{"compound": "delafossite copper indium oxide", "system": "+2.25% shear strain between [0001] and [11-20]", "method": "HSE", "calculated band gap [eV]": 1.7}
{"compound": "ordered BaAuAs0.5Sb0.5", "space_group": "No. 187", "method": "LDA", "remark": "doubtful: it includes the strain energy of another functional's geometry", "formation energy [eV per atom]": -0.9}
{"compound": "Y-U-Bi compound YUBi2", "space_group": "No. 123", "method": "PET-OMat-S (machine-learned potential)", "shear modulus (Hill average) [GPa]": 23.88, "Young's modulus (Hill average) [GPa]": 62.56, "elastic constant C11 [GPa]": 84.68, "elastic constant C12 [GPa]": 66.64, "elastic constant C13 [GPa]": 11.71, "elastic constant C33 [GPa]": 144.6}
{"compound": "ordered BaSe0.8Te0.2", "space_group": "No. 87", "method": "GGA-PBEsol", "volume [Å³ per atom]": 37}
{"compound": "Ni-Ag-Pd-In compound NiAgPd2In2", "space_group": "No. 156", "system": "-2% biaxial strain in the (11-20) plane", "method": "HISS", "calculated band gap [eV]": 0.0}
{"compound": "Ti5VRhNi", "space_group": "Pmm2", "method": "PET-OMat-S (machine-learned potential)", "bulk modulus [GPa]": 147}
{"compound": "V4N3 (vanadium nitride)", "space_group": "No. 166", "method": "r²SCAN", "volume [Å³ per atom]": 10}
{"compound": "CaIn2Te4", "space_group": "I422", "system": "-1.5% biaxial strain in the (001) plane", "method": "HSE", "mean electron effective mass [electron masses]": 0.23}
{"compound": "Ni-Ag-Cu-In compound NiAg2CuIn2", "space_group": "No. 156", "method": "MACE-MPA-0 (machine-learned potential)", "remark": "without LO-TO splitting", "highest zone-center phonon frequency [cm⁻¹]": 175}
{"compound": "TaSn3Se8", "space_group": "P3m1", "method": "LDA", "remark": "doubtful: it includes the strain energy of another functional's geometry", "formation energy [eV per atom]": -0.4}
{"compound": "KB2AsO6", "space_group": "No. 148", "method": "r²SCAN", "volume [Å³ per atom]": 11}
{"compound": "Gd-Sc-Cu compound GdScCu4", "space_group": "No. 58", "method": "GGA-PBEsol", "net magnetic moment [μB per atom]": 1.2}